{"compound": "Ag3ClF5", "space_group": "C2/m", "method": "r2SCAN meta-GGA", "magnetic moment [μB/atom]": 0.00}
{"compound": "Y5Mg4Ag", "space_group": "P4/mmm", "method": "r2SCAN meta-GGA", "logarithmic derivative of the magnetic moment with respect to volume": 1.11, "bulk modulus of elasticity [GPa]": 47.5}